DFT results

r2SCAN meta-GGA gives Si at the Σ5 (310)[001] symmetric tilt grain boundary in bcc Mo (one solute atom per 0.78 nm²) (remark: not checked against measurements) a free surface segregation energy E_seg (bulk Mo substitutional reference, most stable site on either fracture surface, exothermic negative) of -1.60 eV.
r2SCAN meta-GGA gives Ta at the Mo(001)/TiN(001) coincidence interface (one solute atom per 0.79 nm², matched at 8:9 surface cells, rotated by 45°, TiN strained by -0.7% and -0.7%) (remark: not checked against measurements; an idealized interface, with no sites tried inside the TiN) a free-surface segregation energy of a substitutional solute in bulk molybdenum, segregated to the TiN fracture surface (negative if bound) of 4.74 eV.